In2AlN3 [No. 164] (at 3 GPa) was studied in GGA-PBEsol, where its volume equals 11 Å³/atom.